{"compound": "CdHgSe₃Zn", "space_group": "Cc, No. 9", "system": "+2% uniaxial strain parallel to [010]", "method": "TPSSh", "theoretical bandgap [eV]": 0.9}
{"compound": "Hf2BSe", "space_group": "R3m", "method": "MACE-MPA-0 (machine-learned potential)", "minimum optical phonon frequency ω_min at the Γ point (imaginary modes negative) [1/cm]": 106.4}
{"compound": "double perovskite AlO₆Sr₂Ta", "method": "RPA@r2SCAN", "formation energy from the elements [eV/atom]": -3.4}
{"compound": "Si₄TiZr₃", "space_group": "Pm, No. 6", "method": "r2SCAN-L", "density of states within about 0.2 eV of the Fermi energy [states/eV per atom]": 0.278}
{"compound": "CoLaSi", "space_group": "P4/nmm, No. 129", "method": "SOGGA", "magnetic moment [μ_B/atom]": 0.1}
{"compound": "PdAlF6", "space_group": "C2/m", "method": "vdW-DF3-opt2", "cell volume per atom [Å³/atom]": 12}
{"compound": "Ag₄Br₅Na", "space_group": "I4/mmm, No. 139", "system": "-1.6% (001) biaxial strain", "method": "DFT-PBEsol", "cell volume per atom [Å³/atom]": 23}
{"compound": "Ba₄S₃Sr₂Te₃", "space_group": "Cm, No. 8", "method": "PBEsol+D3(BJ)", "remark": "doubtful: it includes the strain energy of another functional's geometry", "mixing energy relative to Ba₂SrS₃ and Ba₂SrTe₃ in the P3̄m1 structure [meV atom⁻¹]": 57.67}